We ran r²SCAN on V4CrB4 [I4/mmm] and found that its E_f is -0.74 eV/atom. When YBeSiBO6 [P-1] is calculated with r²SCAN, the high-frequency dielectric constant ε∞ (r2SCAN) is 3.34. We ran r2SCAN+rVV10 on Ru2AgP3 [Pm] and found that its average volume per atom is 14.7 Å3/atom. When MgSn24S55 [Cm] is calculated with a learned potential, on a structure that the potential relaxed and DFT didn't, the volume of the MLFF-optimized structure without DFT optimization is 26.05 Å3/atom, the ΔEf with both energy and relaxation from an ML potential instead of DFT is -0.449 eV/atom and the ML-potential decomposition energy (negative if stable, structure relaxed by the potential and not by DFT) is 64 meV atom⁻¹. We ran r2SCAN+U on CoAl2TiO6 [P63mc] and found that its average volume per atom is 10.0 Å3/atom. We ran r²SCAN on V2OS3 [P21/m] (remark: the magnetic order is undecided) and found that its largest local moment is 1.09 μB, its magnetisation μ0M is 0.22 T and its E(lowest non-FM order) − E(FM) is 0.0 meV per magnetic atom. We ran r2SCAN+U on Ti2GeO5 [Imma] and found that its volumetric mass density is 4.25 g/cm^3, its decomposition energy (negative if stable) is 90 meV atom⁻¹ and its density of states at the Fermi level is 0.03 per eV per atom. We ran AMSET (on r2SCAN's bands) on In2GaTe4Br [C2] (light: sun, lifetime: 1, gap: HSE06, bands: semilocal) and found that its electron mobility in the cell is 55.3 cm²/(V s) and its hole mobility μp in the solar cell is 12.9 cm²/(V s). When Ba2Sm2ZnMn2FeO10 [P-4m2] is calculated with a study of an altermagnet's splitting in HSE06 (with r2SCAN's k-mesh correction) (remark: from a coarse k-mesh), the average altermagnetic spin splitting (HSE06) is 0.024 eV. We ran r2SCAN+U on YMnInO5 [Cm] and found that its volumetric mass density is 5.93 g/cm^3 and its decomposition energy (negative if stable) is 113 meV atom⁻¹. When AgBiHg4S3 [P-43m] is calculated with r2SCAN+rVV10, the average volume per atom is 27.6 Å3/atom. When Mg6Ni4Mn5O20 [C2] is calculated with r2SCAN+U (remark: the magnetic order is undecided), the largest local moment is 2.66 μB, the magnetisation μ0M is 0.23 T and the E(lowest non-FM order) − E(FM) is -15 meV per magnetic atom. We ran r²SCAN on Sc2Ge5 [Cmmm] and found that its E_f is -0.37 eV/atom. We ran r²SCAN on FeCoSi4 [P4/mmm] (NM calculation) and found that its shear modulus G is 57.3 GPa and its E is 156 GPa. When LaMn6Te8 [Fm-3m] is calculated with r²SCAN, the shear modulus G is 25 GPa and the E is 64 GPa. We ran r²SCAN on Li2Mn2GaTe5 [C2] and found that its magnetic moment per atom is 0.90 μB per atom.